First-principles data

| compound | symmetry | system | functional | remark | result |
|---|---|---|---|---|---|
| Cu2CdGeS3Te | Cm | Mn substituting for Cu, 1 in 8 | DFT (PBEsol) | doubtful: the moment doesn't fit the electron count, so bands are partly filled on this k-mesh | total spin magnetic moment of the cell 4.148 μ_B; max. atomic spin moment m_s 3.627 μ_B |
| ordered Ge0.5Si0.5O2 | Cmmm | (010)-oriented surface, 9.2 Å film | rigid-ion Morse (force field) | - | specific surface energy 1.95 J m-2 |
| In3Al2P3As2 | Imm2 | (100)-oriented surface, 8.2 Å film | SCAN+rVV10 | doubtful: it includes the strain energy of another functional's geometry | specific surface energy 0.83 J m-2 |
| ZrI2Cl | Ama2 | Zr-site Hf (Hf_Zr), 1 in 8 | r2SCAN+D3(BJ) | - | energy of substitution 0.35 eV |
| PdPt3Ge2 | Pmc21 | neutral Pt monovacancy (V_Pt) (site 1 of 3), 24-atom cell, from the pure elements | MS0 | doubtful: it includes the strain energy of another functional's geometry | defect formation energy 0.91 eV |
| V6PdSb | Pm-3 | Pd-site Pt (Pt_Pd), 1 in 4 | r2SCAN meta-GGA | - | D(E) averaged from about 0.4 eV below to about 0.4 eV above E_F 1.053 states/eV per atom; spin polarisation in the vicinity of the Fermi level -0.04 %; max. atomic spin moment m_s 0.439 μ_B |
| Y2NiAs2 | P63/mmc | (11-20)-oriented surface, 8.1 Å film | HSE06 hybrid DFT | - | electron affinity (EA) 3.39 eV |
| Cu3SbS4 | Pmn21 | In substituting for Cu (site 2 of 2), 1 in 12 | HSE06 hybrid DFT | doubtful: the average over energy may be far from the value at the Fermi level itself, and can even change the other way | D(E) averaged from about 0.4 eV below to about 0.4 eV above E_F 0.016 states/eV per atom |
| Ga9Al16Pb2P18As9 | Cm | far pair | r2SCAN meta-GGA | doubtful: the cell, or its vacuum, may be too small for this result | pair association energy (negative favors association) -0.221 eV |
| Ta3Sn | Pm-3n | Sb substituting for Sn, 1 in 16 | HISS | - | D(E) averaged from about 0.4 eV below to about 0.4 eV above E_F 0.684 states/eV per atom |
| Nb3MoAl2C2 | P3m1 | - | DFT (PBEsol) | - | D(E) averaged from about 0.4 eV below to about 0.4 eV above E_F 0.388 states/eV per atom |
| W4Ag | I4/m | Ag-site Cu (Cu_Ag), 1 in 5 | BEEF-vdW | - | D(E) averaged from about 0.4 eV below to about 0.4 eV above E_F 0.813 states/eV per atom |
| Ca6GeO8 | Fm-3m | neutral Ge interstitial (Ge_i), 30-atom cell | DFT-LDA | - | total spin magnetic moment of the cell 0.002 μ_B; max. atomic spin moment m_s 0.001 μ_B |
| BaSrAg4Sn2S4Se4 | P2 | - | HSE06 hybrid DFT | - | energy relative to the composition-weighted average of BaAg2SnS2Se2 and SrAg2SnS2Se2 in their C2 forms 0.214 meV atom⁻¹ |
| In3Al2AsSb4 | I-4m2 | - | SCAN+rVV10 | doubtful: it includes the strain energy of another functional's geometry | formation enthalpy -0.19 eV/atom |
| Si6C | R3m | neutral Si vacancy (site 10 of 12), 42-atom cell, Si-rich | HSE06 hybrid DFT | doubtful: it includes the strain energy of another functional's geometry | defect formation energy 3.28 eV |
| Ni3Ag3Sn2 | R-3m | (11-20)-oriented surface, 4.3 Å film | HSE06 hybrid DFT | doubtful: it includes the strain energy of another functional's geometry | specific surface energy 1.05 J m-2 |
| ZrW4Mo5 | P4/mmm | (101)-oriented surface, 12.4 Å film | r2SCAN+SOC | - | specific surface energy 3.43 J m-2 |
| cubic perovskite CsMnCl3 | - | Mn-site Bi (Bi_Mn), 1 in 8 | SevenNet-l3i5 (machine-learned potential) | - | energy of substitution 1.02 eV |
| CsCoF3 | P63/mmc | (11-20)-oriented surface, 6.2 Å film | r2SCAN+rVV10 | - | specific surface energy 0.30 J m-2 |
| Al5P2As2Sb | R3m | (11-20) surface, 4.0 Å film | HSE06 hybrid DFT | - | specific surface energy 0.61 J m-2 |
| Hf2BTe | R-3m | neutral Te antisite on the B site (Te_B), 28-atom cell, from the pure elements | MS-PBEl | doubtful: it includes the strain energy of another functional's geometry | defect formation energy 0.79 eV |
| Cs2LiBi | Cmcm | Bi-site Sn (Sn_Bi), 1 in 8 | HSE06 hybrid DFT | doubtful: the step to a band edge, which was taken from another method's bands, may not hold here | calculated largest energy gap near the Fermi level 0.571 eV; calculated HOMO-LUMO gap 0.571 eV |
| TiNiGeSi | Pmn21 | (100)-oriented surface, 7.7 Å film | r2SCAN meta-GGA | - | WF 4.35 eV |